Simulation summary

c-In2O3, Hf–Zn defect pair (Hf_In–Zn_In), charge +1, spin 1/2, on the In site with 6 O at a mean 2.19 Å and the In site with 6 O at a mean 2.19 Å, about C1 symmetry, nucleus: In with 6 O at 2.12 to 2.43 Å, 2.43 Å from the atom with the most spin | PBEsol on HSE06 geometries (remark: a lower, rearranged state exists; the isotropic part lacks core polarization) | Fermi contact hyperfine parameter a of ¹¹⁵In -96.5 MHz | ¹¹⁵In dipolar hyperfine coupling T (A∥ = A_iso + 2T) 1.48 MHz